DFT results

Compound & Space group & Functional & ΔE$_f$ [eV/atom] \\
\hline
ZnLi$_4$Si$_2$ & #166 & r2SCAN+rVV10 & -0.27 \\